Q: What does HSE give for the S$_{C}$ defect in carbon (space group Fd-3m, no. 227) (charge +2) (remark: from a small supercell, whose images affect the defect strongly)?
A: The distance from S to C (the 4 nearest C) is 1.68 Å and the stretching force constant between S and C (the 4 nearest C) is 20.3 eV/Å².